Si3C [P-3m1] by HSE06 → density of electronic states g(E) within roughly 0.2 eV on either side of the Fermi level 0.123 states/eV per atom
MgSnHg2S4 [I-42m] by r2SCAN → lowest optical phonon frequency at Γ (imaginary shown as negative) 17.97 cm-1
HfRu2B2 [I4/mmm] by HSE06 → ΔHf -0.5 eV atom⁻¹
Hf2V2CN3 [Pmm2] by rVV10 (remark: doubtful: it includes the strain energy of another functional's geometry) → ΔHf -1.2 eV atom⁻¹
ZrTi2InC [P4/mmm] by PBEsol → single-crystal elastic constant C33 310.0 GPa, single-crystal elastic constant C44 66.25 GPa, isotropically averaged Drude plasma energy 2.795 eV, basal-plane Drude plasma energy ħω_p 2.610 eV, c-axis unscreened plasma energy 3.132 eV, product of resistivity and electron mean free path, averaged over directions 16.22 10⁻¹⁶ Ω m²
PbTe (lead monotelluride) [P6_3/mmc] by PET-OMat-S (machine-learned potential) → lowest optical phonon frequency at Γ (imaginary shown as negative) 25.28 cm-1
Fe2PtPd [P4/mmm], (001)-plane biaxial strain: +2.4%, cell clamped out of plane by HSE06 (remark: without LO-TO splitting) → highest Γ-point phonon frequency 210 cm-1
Sn5GeSi3C [Cm] by PBEsol (remark: without LO-TO splitting) → highest Γ-point phonon frequency 542 cm-1